{"formula": "Mg3CdTe4", "sg": "No. 215", "case": "bromine on the tellurium site, alloy with ordered site occupancies", "xc": "r²SCAN+rVV10", "remark": "this charge state isn't settled", "bromine Bader net charge at a total defect charge of +1 [e]": -0.91, "bromine Bader net charge at a total defect charge of -1 [e]": -0.93}